SnSi2 (No. 141) ((110) plane strained biaxially by +0.8%) was studied in MGGAC, where its calculated minimum direct band gap equals 0.677 eV.